| Crystal | Case | Method | Remark | Result |
|---|---|---|---|---|
| the reaction HCOOH* → HCOO* + H* on Mo(321) precovered with 1.8 acac per nm² | 1.67 nm² cell, acac: acetylacetonate | rev-vdW-DF2 | this method missed its lab check on clean surfaces' barriers; the layer has a lower arrangement that the search missed | intrinsic activation energy of the surface step, from the adsorbed reactant 0.45 eV; transition-state energy relative to the separately adsorbed products 2.08 eV |
| splitting of surface-bound HCOOH into surface-bound CHOH and O on the iridium (211) surface already carrying 1.6 ethylcyclopentadienyl ligands per square nanometer | cell cross-section 1.82 nm^2 | r²SCAN+rVV10//rev-vdW-DF2 | the same calculation in rev-vdW-DF2 missed its lab check on clean surfaces' barriers | intrinsic activation energy of the surface step, from the adsorbed reactant 0.69 eV; transition-state energy relative to the separately adsorbed products 1.46 eV |
| surface step Ru(p-cymene)(1,3-chd)* → Ru(cyclo[C(CH(CH2)(CH3))CHCHC(CH3)CHCH])(1,3-chd)* + H* on NH-precovered Ru(10-15) (5.9 NH nm⁻²) | 1.69 nm² cell, chd: 1,3-cyclohexadiene, cymene: p-cymene | rev-vdW-DF2 | this method missed its lab check on clean surfaces' barriers; the layer rearranges into a higher form than its reference, and a lower one may exist; an adsorbate's ring lies on the surface, and has nearly left its metal; an adsorbed state may be short-lived; the search may have missed a lower arrangement of the layer; a lower path, on which other bonds change too, may exist | intrinsic activation energy of the surface step, from the adsorbed reactant 0.95 eV |
| reaction Rh(C2H4)2(Cp)* → Rh(C2H4)2* + (Cp)* on Rh(111) precovered with 10.2 O per nm² | cell cross-section 1.57 nm^2 | r²SCAN+rVV10//rev-vdW-DF2 | the same calculation in rev-vdW-DF2 missed its lab check on clean surfaces' barriers; includes a transfer of charge that depends on the cell, and is probably overstated; the barrier may be too high, as the path starts above the reactants' lowest state; DFT didn't follow the whole path; the slab's lower magnetic state isn't used | intrinsic activation energy of the surface step, from the adsorbed reactant 1.38 eV |
| the reaction Hf(NH2)Br3* → Hf(NH)Br3* + H* on Hf/N-terminated HfN(100) | - | rev-vdW-DF2 | this method missed its lab check | intrinsic activation energy of the surface step, from the adsorbed reactant 1.37 eV |
| CH2CNH* dissociation to CH2CN* + H* on the RuAl(110) surface exposing both Al and Ru | - | RPBE//rev-vdW-DF2 | - | intrinsic activation energy of the surface step, from the adsorbed reactant 1.29 eV; Ea,app (from the gas-phase reactant) -0.29 eV |
| reaction Ni(iPr-amd)2* → Ni(iPr-amd)* + iPr-amd* on Al-terminated Ni2Al3(10-11) | iPr-amd: N,N'-diisopropylacetamidinate | rev-vdW-DF2 | this method missed its lab check | intrinsic activation energy of the surface step, from the adsorbed reactant 0.58 eV; Ea,app (from the gas-phase reactant) -4.61 eV |
| reaction Al(N(CH3)2)(iPr-amd)* → Al(iPr-amd)* + N(CH3)2* on Al/Cu-terminated θ-CuAl2(101) | iPr-amd: N,N'-diisopropylacetamidinate | rev-vdW-DF2 | this method missed its lab check | intrinsic activation energy of the surface step, from the adsorbed reactant 0.79 eV |
| reaction Ni(tmeda)Cl2* → Ni(CH3N(CH2)CH2CH2N(CH3)CH3)Cl2* + H* on Ni/Si-terminated NiSi(111) precovered with 7.8 Ni per nm² | 1.54 nm² cell, tmeda: tetramethylethylenediamine | r²SCAN+rVV10//rev-vdW-DF2 | the same calculation in rev-vdW-DF2 missed its lab check on clean surfaces' barriers; an adsorbed state may be short-lived; it may split as it lands; may be bound too weakly, as this method favours another spin | intrinsic activation energy of the surface step, from the adsorbed reactant 0.92 eV |